DFT results

compound & system & method & result \\
\hline
second transition state in the aqueous oxidation of the Si-H bond of Si(SiH3)F2-H (a cluster model of silicon) by H2O2 with F⁻ & 3 further explicit waters, etchant at 1 mol/L, its parts already together, multistep oxidation; at this point: Si-F forms, H-O forms, Si-H breaks, O-O breaks and H transfer & ωB97M-V/SMD//B3LYP-D4 & Wiberg index of the scissile Si–H bond to the leaving group 0.54; IAO net charge q(Si) of the central atom 1.43 e; IAO charge on the leaving H -0.18 e \\
second transition state in the aqueous cleavage of the Si-H bond of SiF3-H by acid hydrolysis with H3O⁺ & 3 further explicit waters, etchant at 1 mol/L, associative path; at this point: Si-H breaks and H transfer & ωB97M-V/SMD//B3LYP-D4 & Wiberg index of the scissile Si–H bond to the leaving group 0.30; IAO net charge q(Si) of the central atom 1.95 e; IAO charge on the leaving H -0.18 e \\
intermediate in the aqueous cleavage of the Si-H bond of Si(OH)-H on an edge of a ten-atom cage cut from silicon and capped with H, as on a (100) face (a cluster model of silicon) by HF with H3O⁺ & 3 further explicit waters, etchant at 1 mol/L, its parts already together, associative path; at this point: adduct & ωB97M-V/SMD//B3LYP-D4 & Wiberg index of the scissile Si–H bond to the leaving group 0.93; IAO net charge q(Si) of the central atom 0.71 e; IAO charge on the leaving H -0.12 e; Wiberg bond order of the new Si–F bond 0.44 \\
first intermediate in the aqueous cleavage of the Si-H bond of SiH2(NH2)-H (a cluster model of hydrogen-rich nitride or polysilazane) by F⁻ & 3 further explicit waters, etchant at 1 mol/L, associative path; at this point: adduct & ωB97M-V/SMD//B3LYP-D4 & Wiberg index of the scissile Si–H bond to the leaving group 0.88; IAO net charge q(Si) of the central atom 0.98 e; IAO charge on the leaving H -0.22 e; Wiberg bond order of the new Si–F bond 0.26 \\
second transition state in the aqueous cleavage of the Si-H bond of SiH(SiH3)(OH)-H (a cluster model of silicon) by OH⁻ & 3 further explicit waters, etchant at 1 mol/L, associative path; at this point: Si-H breaks & ωB97M-V/SMD//B3LYP-D4 & Wiberg index of the scissile Si–H bond to the leaving group 0.23; IAO net charge q(Si) of the central atom 1.14 e; IAO charge on the leaving H -0.43 e \\
the fourth transition state in the aqueous cleavage of the Si-H bond of SiH2(NH2)-H (a cluster model of hydrogen-rich nitride or polysilazane) by F⁻ & 3 further explicit waters, etchant at 1 mol/L, associative path; at this point: Si-H breaks & ωB97M-V/SMD//B3LYP-D4 & Wiberg index of the scissile Si–H bond to the leaving group 0.23; IAO net charge q(Si) of the central atom 1.30 e; IAO charge on the leaving H -0.47 e \\
first transition state in the aqueous cleavage of the Si-H bond of Si(OH)3-H by OH⁻ with N(CH3)4⁺ & 3 further explicit waters, etchant at 1 mol/L, its parts already together, associative path; at this point: Si-O forms & ωB97M-V/SMD//B3LYP-D4 & Wiberg index of the scissile Si–H bond to the leaving group 0.82; IAO net charge q(Si) of the central atom 1.64 e; IAO charge on the leaving H -0.24 e; WBI(Si–O, forming) 0.20 \\
the intermediate in the aqueous oxidation of the Si-H bond of Si(OH)-H on an edge of a ten-atom cage cut from silicon and capped with H, as on a (100) face (a cluster model of silicon) by H2O2 with HF & 3 further explicit waters, etchant at 1 mol/L, its parts already together, multistep oxidation; at this point: adduct & ωB97M-V/SMD//B3LYP-D4 & Wiberg index of the scissile Si–H bond to the leaving group 0.89; IAO net charge q(Si) of the central atom 0.74 e; IAO charge on the leaving H -0.16 e \\